DFT results

formula & symmetry & system & theory & result \\
\hline
monoclinic Ag2In2SeTe3 & C2, No. 5 & - & mBJ & computed largest energy gap near the Fermi level 0.929 eV; computed energy separation between the highest filled and lowest empty states 0.929 eV \\
tetragonal Mg-Cr-Pd compound MgCrPd6 & P4/mmm, No. 123 & - & PBEsol & N(E) within ~0.4 eV of EF 0.984 states/eV per atom; max. atomic spin moment ms 2.804 μB \\
monoclinic V3Mo3B4 (vanadium molybdenum boride) & C2, No. 5 & Cr_V defect (6-fold site), 1 in 9 & r²SCAN+rVV10 & N(E) within ~0.4 eV of EF 0.444 states/eV per atom \\
rhombohedral In3Bi3Se8 (indium bismuth selenide) & R-3m, No. 166 & - & PET-OMAD-S (machine-learned potential) & K0 48 GPa \\